[r2SCAN on HSE06 geometries] Si2N2O (Cmc21), Fe on Si's site, charge +1, spin 3/2, about C1 symmetry, nucleus: N with 2 Si at 1.76 to 1.77 Å and 1 Fe at 1.79 Å, 1.79 Å from the atom with the most spin (remark: the ground state is unsure): ¹⁴N quadrupole coupling constant e²qQ/h = 2.33 MHz, Voronoi atomic spin population ρ = -0.008 electrons
[r2SCAN on HSE06 geometries] wurtzite GaN (P63mc, No. 186), complex formed by the gallium vacancy and magnesium replacing gallium, charge -1, spin 3/2, about C1 symmetry, nucleus: N with 2 Ga at 1.89 Å and 1 Mg at 2.01 Å, with the most spin: ¹⁴N quadrupole coupling constant e²qQ/h = 4.58 MHz, Voronoi atomic spin population ρ = 0.822 electrons